Calculated properties

1. Ti7Al6 (space group R-3m, No. 166), neutral Ti on the Al site (TiAl), 52-site supercell: HSE average DOS within approximately ±0.4 eV of the Fermi level 0.542 states/eV per atom
2. Au14CuGe (space group Amm2, No. 38), neutral Cu on the Au site (CuAu) (site 2 of 7), 32-site supercell: r²SCAN average DOS within approximately ±0.4 eV of the Fermi level 0.311 states/eV per atom
3. V3S4 (space group P63/m, No. 176): rMS-RPBEl average DOS within approximately ±0.4 eV of the Fermi level 0.504 states/eV per atom
4. Zr8C4O3 (space group C2/m, No. 12): GAM average DOS within approximately ±0.4 eV of the Fermi level 0.344 states/eV per atom
5. Ta2N (space group P-31m, No. 162), substitutional Cd on the Ta site (CdTa), sublattice concentration 1/18: optB88-vdW average DOS within approximately ±0.4 eV of the Fermi level 0.351 states/eV per atom
6. Ti2Ni2Al (space group P4/mbm, No. 127), substitutional Ag on the Ni site (AgNi), sublattice concentration 1/12: HSE average DOS within approximately ±0.4 eV of the Fermi level 0.445 states/eV per atom
7. AlB2 (space group P6/mmm, No. 191), substitutional Co on the Al site (CoAl), sublattice concentration 1/18: PBEsol+SOC (remark: doubtful) average DOS within approximately ±0.4 eV of the Fermi level 0.141 states/eV per atom, cell spin magnetic moment 1.832 Bohr magnetons
8. orthorhombic MnAl6, substitutional Si on the Al site (SiAl) (site 2 of 3), Si doping level: 4.17%: r²SCAN average DOS within approximately ±0.4 eV of the Fermi level 0.305 states/eV per atom
9. TiNb2Sb (space group P42/mmc, No. 131), substitutional Pb on the Sb site (PbSb), sublattice concentration 1/8: GGA-PBEsol average DOS within approximately ±0.4 eV of the Fermi level 1.096 states/eV per atom
10. CoNi2Cu3Al6 (space group Cmmm, No. 65), neutral Al vacancy defect (VAl) (14-fold site), 24-site supercell: r²SCAN average DOS within approximately ±0.4 eV of the Fermi level 0.345 states/eV per atom, spin polarisation in the vicinity of the Fermi level -7.47 %, cell spin magnetic moment 1.795 Bohr magnetons, highest spin magnetic moment among all atomic sites 0.965 Bohr magnetons
11. HfTiNi2Cu2In2 (space group P-4m2), neutral Ti-on-Ni antisite, 32-atom cell: GGA-PBEsol average DOS within approximately ±0.4 eV of the Fermi level 0.551 states/eV per atom, spin polarisation in the vicinity of the Fermi level -1.88 %, cell spin magnetic moment 2.717 Bohr magnetons, highest spin magnetic moment among all atomic sites 1.188 Bohr magnetons
12. LaAg3Zn2 (space group P63/mmc), Zr substituting for La, 1 in 6: optPBE-vdW average DOS within approximately ±0.4 eV of the Fermi level 0.476 states/eV per atom
13. Sn5Ge8C (space group Cm, No. 8), substitutional In on the Sn site (InSn) (site 5 of 5), sublattice concentration 1/15: GGA-PBEsol average DOS within approximately ±0.4 eV of the Fermi level 0.130 states/eV per atom
14. Ti6Ni7Al16 (space group Fm-3m), neutral Ni-on-Ti antisite, 29-atom cell: v2-sregTM average DOS within approximately ±0.4 eV of the Fermi level 0.503 states/eV per atom
15. Sr3RuO6 (space group R-3, No. 148), neutral Sr vacancy defect (VSr), 40-site supercell: HSE average DOS within approximately ±0.4 eV of the Fermi level 0.146 states/eV per atom, spin polarisation in the vicinity of the Fermi level 81.52 %, cell spin magnetic moment 6 Bohr magnetons, highest spin magnetic moment among all atomic sites 1.163 Bohr magnetons
16. Y2PtSi3 (space group P6/mmm, No. 191), substitutional Ge on the Si site (GeSi), sublattice concentration 1/12: r²SCAN average DOS within approximately ±0.4 eV of the Fermi level 0.311 states/eV per atom
17. ZrNbW2N4 (space group P-6m2, No. 187), neutral W on the Nb site (WNb), 32-site supercell: HISS average DOS within approximately ±0.4 eV of the Fermi level 0.229 states/eV per atom
18. LaNi8P2 (space group C2/m, No. 12): r²SCAN average DOS within approximately ±0.4 eV of the Fermi level 0.732 states/eV per atom
19. HfSnSe4 (space group P-1, No. 2): optB86b-vdW average DOS within approximately ±0.4 eV of the Fermi level 0.307 states/eV per atom
20. NbSnS2Se2 (space group P-3m1): HSE06+D3(BJ) average DOS within approximately ±0.4 eV of the Fermi level 0.233 states/eV per atom
21. La2Pd4Ge3As (space group P4mm, No. 99), neutral Pd vacancy defect (VPd) (next to 2 As and 2 Ge), 30-site supercell: r²SCAN average DOS within approximately ±0.4 eV of the Fermi level 0.489 states/eV per atom
22. Zr3AlCN (space group P-3m1, No. 164), substitutional Hf on the Zr site (HfZr) (next to 3 C), sublattice concentration 1/18: GGA-PBEsol average DOS within approximately ±0.4 eV of the Fermi level 0.382 states/eV per atom
23. W3MoCrN5 (space group P3m1, No. 156), substitutional Ta on the W site (TaW) (site 2 of 3), sublattice concentration 1/12: HSEsol (remark: doubtful: the cells may differ in a second way, such as a distortion that only some of them made, so their differences needn't come from the stated change) average DOS within approximately ±0.4 eV of the Fermi level 0.442 states/eV per atom
24. BaMnAl3 (space group Pm-3m, No. 221), substitutional Ca on the Ba site (CaBa), sublattice concentration 1/8: mBEEF average DOS within approximately ±0.4 eV of the Fermi level 0.355 states/eV per atom